First-principles data

K2PdS3 (space group C2/m) by AM05 (remark: doubtful: it includes the strain energy of another functional's geometry) → heat of formation -0.55 eV per atom
AgCsMgTe2 (space group Cmme) by r2SCAN → heat of formation -0.92 eV per atom
Al2Ga2O8Ti (space group C2/m) by SevenNet-0 (machine-learned potential) → heat of formation -2.60 eV per atom
Cu9RhSn2 (space group Immm) by HSE06 → heat of formation -0.01 eV per atom
Cd2HgPbSTe3 (space group Pm) by HSE06 → heat of formation -0.44 eV per atom
Li4NF (space group R-3m) by PBEsol → heat of formation -1.18 eV per atom
GeO8PbSi2 (space group Immm) by r2SCAN → heat of formation -1.99 eV per atom
AgZn2Zr (space group Fm-3m) by PBEsol → heat of formation -0.21 eV per atom
Au5Sc (space group F-43m) by r2SCAN → heat of formation -0.30 eV per atom
KLiTe2Zn (space group I-4m2) by r2SCAN → heat of formation -1.01 eV per atom
AgFeNi5Pt (space group P4/mmm) by r2SCAN → heat of formation 0.04 eV per atom
NiPtSi4 (space group R-3m) by TPSS → heat of formation -0.32 eV per atom
BiIn2 (space group P63/mmc) by MACE-MPA-0 (machine-learned potential) → heat of formation 0.00 eV per atom
AgHgLiSe4Si (space group I-4) by SevenNet-l3i5 (machine-learned potential) → heat of formation -0.50 eV per atom
AlCa2LaN (space group P4/mmm) by PBEsol → heat of formation -0.66 eV per atom
Mo3Ru (space group Immm) by SevenNet-l3i5 (machine-learned potential) → heat of formation 0.07 eV per atom